Calculated properties

Formula & Symmetry & System & Method & Remark & Result \\
\hline
initially clean Ir(111) after adsorption of 7.9 I atoms per nm² & - & removal of one surface atom as IrI(g), A = 0.76 nm² per surface cell & r2SCAN+rVV10 & not checked against measurements; an upper bound & removal energy (at the easiest site found, with any ligands taken from the surface) 6.63 eV \\
RuSi & Pm-3m & carbon trapped by the ruthenium vacancy, C coordinated by 2 Si and 3 Ru & r2SCAN & - & vibrational energy ħω of C in the fixed host (lowest of three modes) 57 meV; vibrational energy ħω of C in the fixed host (middle of three modes) 70 meV; vibrational energy ħω of C in the fixed host (highest of three modes) 126 meV \\
nitrogen-doped HfO2, monoclinic P21/c polymorph, 3.12% anion-site substitution, 1.56% of O sites vacant as compensation & - & lattice-matched to the (001) plane of the polar phase at +2% biaxial strain, in its own lowest-energy orientation, Hf32O61N2 supercell & r2SCAN+rVV10 & - & density 10.114 g/cm³; effective polar phonon frequency 348 cm-1 \\
B/Y co-doped zinc-blende AlN (12.5% B and 12.5% Y, as fractions of cation sites) & - & stress-free, Al36B6Y6N48 SQS supercell, one configuration & r2SCAN+rVV10 & - & volume per cation site 21.41 Å³ \\
diamond (C) & - & substitutional F impurity (FC), net charge: -1, number of unpaired electrons: 2 & r2SCAN & - & distance from F to C (the nearest C) 1.34 Å; stretching force constant between F and C (the nearest C) 25.7 eV/Å²; distance from F to C (the 2nd to 4th nearest C) 2.02 Å; stretching force constant between F and C (the 2nd to 4th nearest C) 8.2 eV/Å² \\
polar o-phase (Pca21) HfO2 (101) film with 8 layers of metal ions and vacuum on both sides & - & polar c axis, 3 HCl adsorbed on each surface per 36 Å² cell, surfaces labeled by the as-cut polarization & PBEsol on r2SCAN+rVV10 geometries & not checked against measurements; the film left that phase as it relaxed, and what it became depends on the search & excess energy per surface area (mean of both faces, relative to the crystal and free HCl at 0 K) -0.139 J/m²; energy relative to the bulk monoclinic (P21/c) phase and free HCl at 0 K 20.6 meV per cation; energy change from the bare film (per HCl taken up, negative if favorable) -1.597 eV \\
breakdown of CHCN already adsorbed on cobalt (0001) into CH* and CN* & - & - & harmonic transition-state theory on rev-vdW-DF2 & this method missed its lab check on barriers & log10 of the forward rate constant in s⁻¹ (200 °C) 6.1; log10 of the forward rate constant in s⁻¹ (300 °C) 7.2; log10 of the forward rate constant in s⁻¹ (400 °C) 8.0; log10 of the backward rate constant in s⁻¹ (300 °C, per site at unit coverages) 4.1 \\
clean Si(111)-2×2 with adatoms & - & band of the umbrella of BH3 bonded to Si (one mode per cell) at the reacting site after the step B2H6(g) → BH3* + BH3(g) (at an adatom and the nearest rest atom (bare Si and bare Si)), 1.5 nm² cell & PBEsol & not checked against measurements; the product may have lower forms; rough, from few k-points & infrared intensity (per cell, summed over both in-plane directions) 0.2 km/mol \\
Al3Sc & Pm-3m & Zn substitutional on Al (ZnAl) & LAK + defect scattering theory & not checked against measurements & residual resistivity in the dilute limit 1.25 μΩ cm per at.% \\
InGaZnO4 & P2/m & Pt on Ga's site, Ga and Zn ordered in rows, charge +2, spin 1/2, about C1 symmetry, nucleus: Zn with 4 O at 1.94 to 2.10 Å, 3.51 Å from the atom with the most spin & HSE06 & the isotropic part lacks core polarization & principal ⁶⁷Zn hyperfine value (smallest in size) 0.70 MHz; principal ⁶⁷Zn hyperfine value (middle in size) -3.80 MHz; principal ⁶⁷Zn hyperfine value (largest in size) -4.46 MHz \\
the aqueous reaction HF + Sn(OH)3(NHSn(OH)3) → Sn(OH)3(NH2) + SnF(OH)3 & - & undissociated molecules at 1 mol/L in pure water, no explicit solvent & DLPNO-CCSD(T)/CBS//B3LYP-D4 plus ωB97M-V/SMD solvation & checked against only a few measurements; the continuum hydrates HF too weakly & Gibbs energy of reaction at 25 °C -36.0 kJ/mol \\
α-cristobalite SiO2(101) with 4.9 single silanols per nm² & - & O atom (in C5H7HfO2; bonded to H and Hf; accepting an H bond from O, donating an H bond to O; one of 2 alike) of the adsorbed product of the step O-Hf(C5H5)(NMe2)(OH)* + H2O → O-Hf(C5H5)(OH)2* + HNMe2 (earlier: HfCp(NMe2)3 binds at O-H and loses NMe2 as HNMe2, then H2O replaces the grafted group's NMe2 with OH, releasing HNMe2), coverage 0.61 per nm² & HSE06 ΔSCF on r2SCAN+rVV10 geometries & not checked against measurements; the product may have lower forms & core-level O 1s binding-energy shift (relative to O bonded to 2 H in gaseous H2O) -2.56 eV \\
Cu & Fm-3m & unsupported (111) film with a thickness of 0.41 nm, made, 2-atomic-layer-thick film & PBEsol on rescaled r2SCAN geometries & - & density of states at the Fermi level 0.329 states/(eV atom) \\
Rh adatom on free-standing single-layer 1H-MoS2 under 6% biaxial tensile strain, with one S vacancy in the top face and one in the bottom face as close as possible & - & - & r2SCAN+rVV10 & not checked against measurements; assumes that the spin changes freely; leaving the opening costs more & barrier to pass through the sheet from where it lands 0.39 eV \\
5-layer stack of WSe2 in AbA BaB CbC BaB AbA stacking & - & stacking listed bottom to top, anions in uppercase & rev-vdW-DF2 & not checked against measurements & lattice constant (fixed at the lone layer's) 3.299 Å; interlayer binding energy (per interface) 22.79 meV/Å²; electrostatic potential step (vacuum above minus below) 0.0 mV; out-of-plane 2D polarization (positive upward) 0.000 pC/m \\
SiC & P63mc & 4H polytype, pure shear stress on the (10-10) plane in the [0001] direction & r2SCAN & - & volume change (at 21% shear strain) -0.3 %; volume change (at 24.5% shear strain) -0.4 %; volume change (at 28% shear strain) -0.4 %; volume change (at 29.8% shear strain) -0.1 % \\
amorphous phase of In-Ga-Zn-O with 5:1:6 cation stoichiometry & - & O atom (bonded to 1 In, 1 Ga and 1 Zn at 1.85 to 2.18 Å), pristine structure from quench run 1 & LAK on r2SCAN geometries & such values missed their lab check; a learned potential made the glass; the sign means little, as η is near 1 & quadrupole coupling C_Q of ¹⁷O 3.37 MHz \\
one cobalt atom on an unsupported 1H-MoTe2 monolayer with a pair of tellurium vacancies stacked directly above one another in the two faces & - & as-landed position, N_sheet = 61 with PBC & HSE06+rVV10 on r2SCAN+rVV10 geometries & - & highest filled level relative to the vacuum (on the atom's side) -5.02 eV; lowest empty level relative to the vacuum (on the atom's side) -3.86 eV \\
aqueous Si–O scission in a Si(OSiH3)F2-OSiH3 cluster used to model SiO2 (H2O as the attacking species, ethylenediamine as the promoter) & - & 3 additional explicit water molecules, 1 M etchant, associative mechanism & ωB97M-V/SMD//B3LYP-D4 & this method missed its lab check & electronic energy of the reactant complex relative to the separated reactants -36.8 kJ/mol; electronic energy of the first transition state relative to the separated reactants (Si-O forms) -29.8 kJ/mol; electronic energy of the first intermediate relative to the separated reactants (adduct) -47.9 kJ/mol; electronic energy of the second transition state relative to the separated reactants (2 H transfers) -35.0 kJ/mol; electronic energy of the second intermediate relative to the separated reactants (adduct) -112.2 kJ/mol; electronic energy of the third transition state relative to the separated reactants (H transfer) -88.8 kJ/mol \\
amorphous phase of In-Ga-Zn-O with 1:4:1 cation stoichiometry & - & O atom (bonded to 2 Ga and 2 Zn; 2.40 Å from the defect) at an O vacancy holding one H (charge +1; as H on metal; the missing O was bonded to 3 Ga; nearest metals Ga at 1.8 Å, Ga at 2.0 Å, Ga at 2.2 Å, Ga at 3.1 Å and Zn at 3.1 Å) & r2SCAN & such values missed their lab check; a learned potential made the glass & quadrupole coupling C_Q of ¹⁷O 3.91 MHz; field-gradient asymmetry η 0.58 \\
amorphous phase of In-Ga-Zn-O with 1:3:6 cation stoichiometry & - & O atom (neighbours Zn at 1.92 Å (which has 5 O), Zn at 1.94 Å (4 O), Zn at 1.99 Å (5 O), Zn at 2.00 Å (5 O); 2.33 Å from the defect) at interstitial H (charge 0; as H on metal; nearest metals Zn at 1.8 Å, Zn at 2.4 Å, Ga at 2.7 Å, Ga at 2.8 Å and In at 3.3 Å) & LAK on r2SCAN geometries & a learned potential made the glass; the structure isn't a minimum in HSE06; this form is never the stable one in HSE06 & net s spin on the atom (in its PAW sphere) 0.007 electrons; net p spin on the atom (in its PAW sphere) 0.132 electrons \\
HfZrO4 & Pc & Al on Hf's site next to interstitial H, polar orthorhombic phase, Hf and Zr in alternate (001) planes, charge -2, C1 symmetry, local vibrational mode: the 2nd highest of 3 & r2SCAN & - & harmonic wavenumber 1177 cm-1; harmonic wavenumber (96-site cell, one k-point) 1191 cm-1; harmonic wavenumber (D in place of the defect's H) 871 cm-1 \\
W(CH3)2* + O* → W(CH2)(CH3)* + OH* on W(110) & - & - & optB88-vdW//rev-vdW-DF2 & this method puts whole depositions too far uphill & reaction energy (each species adsorbed separately) 1.20 eV \\
Ru(C2H5)(CO)(ads) on Ru(0001) & - & - & rev-vdW-DF2 & some starts fell apart, so it may be short-lived & shortest bond from adsorbate Ru to surface Ru 2.41 Å; shortest bond from adsorbate C to surface Ru 2.06 Å; shortest bond from adsorbate O to surface Ru 2.32 Å; longest Ru-C bond length within the adsorbate 2.42 Å; C-C bond length within the adsorbate 1.50 Å; Ru-H bond length within the adsorbate 1.99 Å \\
amorphous oxide of Ga and Zn in the atomic ratio 2:1 & - & O atom (bonded to 3 Ga; 3.20 Å from the defect) at an O vacancy holding one H (charge -1; as H on metal; the missing O was bonded to 2 Ga and 1 Zn; nearest metals Ga at 1.4 Å, Zn at 1.5 Å, Ga at 2.1 Å, Zn at 3.1 Å and Ga at 3.3 Å) & r2SCAN & such values missed their lab check; a learned potential made the glass; metals trap two of the electrons, and in HSE06 such forms are almost never as stable as charge +1 & quadrupole coupling C_Q of ¹⁷O 5.58 MHz; field-gradient asymmetry η 0.30 \\
wurtzite GaN with Hf on 18.8% of the cation sites and compensating vacancies on 6.25% of the cation sites & - & stress-free, one quasi-random Ga36Hf9N48 cell & HSE06 & this method missed its lab check & computed band gap (counting any defect levels) 2.07 eV \\
clean α-Al2O3(0001) & - & C atom (bonded to H, 2 C and Pt, and to Al of the surface) of intact adsorbed Pt(MeCp)Me3, at a coverage of 0.73/nm² & HSE06 ΔSCF on r2SCAN+rVV10 geometries & not checked against measurements & core-level C 1s binding-energy shift (relative to C bonded to H, 2 C and Pt in gaseous Pt(MeCp)Me3, 1.43, 1.43 and 2.33 Å from its heavy neighbours) 0.13 eV \\
gas-phase reaction Al(thd)3 → Al(thd)2 + thd & - & thd: 2,2,6,6-tetramethyl-3,5-heptanedionato & ωB97M-V//PBE0-D3(BJ) & not checked against measurements; the program warned about an electronic state & bond dissociation enthalpy at 298 K 503.2 kJ/mol; Gibbs energy of reaction at 298 K and 1 bar 432 kJ/mol; Gibbs energy of reaction at 500 K and 1 bar 381 kJ/mol; Gibbs energy of reaction at 700 K and 1 bar 330 kJ/mol \\
wurtzite ZnO & P63mc & vacancy of O, net spin 1 μB at charge +1 and 0 μB at charge 0 & HSE06 & one charge is never the lowest (negative U); such values missed their lab check & relaxation energy (charge +1, from the geometry of charge 0) 1.08 eV; Huang Rhys factor (charge +1, from the geometry of charge 0) 64; effective phonon energy (charge +1, along the +1/0 configuration coordinate) 14 meV; relaxation energy (charge 0, from the geometry of charge +1) 1.10 eV; Huang Rhys factor (charge 0, from the geometry of charge +1) 48; effective phonon energy (charge 0, along the +1/0 configuration coordinate) 20 meV \\
Rh(CH3C(O)CHC(CH2)O)(acac)2 adsorbed on Rh(111) & - & acac: acetylacetonate & RPBE//rev-vdW-DF2 & the same calculation in rev-vdW-DF2 missed its lab check & formation energy (against Rh(s), CH4(g), H2O(g) and H2(g)) 21.81 eV \\
reactant complex of the gas-phase abstraction Ir(EtCp)(chd) + H → Ir(cyclo[C(CHCH3)CHCHCHCH])(chd) + H2 & - & doublet; chd: 1,3-cyclohexadiene & ωB97X-D3(BJ) & - & entropy at 298 K and 1 bar relative to the separated reactants -69.4 J/(mol K); total Hirshfeld charge on the first reactant's atoms -0.02 e; net spin population on the first reactant's atoms 0.05 \\
dissociative electron attachment to gas-phase CuCl(PH3) producing CuCl⁻ and PH3 & - & - & ωB97M-V//ωB97X-D3(BJ) & not checked against measurements & thermochemical threshold energy at 0 K 0.36 eV \\